First-principles data

[revPBE] Pd2GaSb (space group Pmn21), (100) surface, 5.6 Å film: DOS near E_F (about ±0.2 eV) = 0.538 states/eV per atom
[DFT-PBEsol] CuPt-type In₀.₅Ga₀.₅As, (112̄0) face, 8.3 Å thick film: E_vac − E_VBM = 4.97 eV
[rSCAN] A15 Ti₃Au, Hf replacing Ti, 16.7% Hf substitution: DOS near E_F (about ±0.4 eV) = 0.997 states/eV per atom
[HSE06@PBE] 2H-MoTe₂ (space group P6₃/mmc): calculated band gap = 1.09 eV; vs observed: band gap 1.0 eV (2H)